hybrid DFT (HSE06) run on α-GeTe (space group R3m), Re on Ge's site finished: distance from the Re atom to its nearest neighbour, Te (charge -1) = 2.64 Å, displacement of the Re atom from the lattice site (charge -1) = 0.17 Å